Simulation summary

trigonal Fe2Co (space group P-3m1), (10-10) surface plane, t_film = 10.3 Å / PBEsol+DMFT / calculated energy band gap 0.0 eV
La3Al2Sn2 (space group Immm), (100) surface, 4.4 Å film / HSEsol / calculated energy band gap 0.0 eV